crystal; space group; case; method; mean distance to the closest neighbouring atom [Å]; height difference between the highest and lowest nuclei in the film [Å]; minimum nearest-neighbour distance [Å]
LaNi2Ge2; I4/mmm; (100)-oriented surface, 8.3 Å thick; GGA-PBEsol; 2.448; 6.609; 2.317
AlN; F-43m; (110)-oriented surface, 18.5 Å thick; DFT-LDA; 1.856; 16.85; 1.772